First-principles data

r²SCAN molecular dynamics run on W(110) + 0.5 ML O (3-fold hollow, 2×1), recoil ejection of WO from the surface, kick along the outward normal to the group WO as a whole with ligands that it shared with its neighbours, which has 10 W-W and 2 O-W bonds to the surface and whose W lies 1.20 Å below the highest atom, 1.13 nm² cell at 0 K (remark: not checked against measurements) finished: outward kinetic energy of the emitted tungsten atom far from the surface, estimated for a recoil of 10.74 eV = 0.23 eV, outward kinetic energy of the emitted tungsten atom far from the surface, estimated for a recoil of 11.81 eV = 1.12 eV, outward kinetic energy of the emitted tungsten atom far from the surface, estimated for a recoil of 17.12 eV = 5.60 eV